Simulation summary

PET-OMat-S (machine-learned potential) predicts that TaKO2S (space group P4mm, #99) has a bulk modulus of 66 GPa.